Computed values

According to r²SCAN, cubic NbHfBaKO6 [F-43m, cubic] has a calculated density of 6.620 g/cm³, an average nearest-neighbour interatomic distance of 2.188 Å, a unit-cell parameter a of 8.171 Å and a Hf-site bond length averaged over the 6 nearest neighbours of 2.084 Å.
At the GGA-PBE level, rhombohedral Fe2RuScO6 [R3, rhombohedral] shows a calculated density of 5.433 g/cm³, an average nearest-neighbour interatomic distance of 1.973 Å, a unit-cell parameter a of 5.120 Å, a unit cell dimension c of 14.29 Å and a Sc-site bond length averaged over the 6 nearest neighbours of 2.122 Å.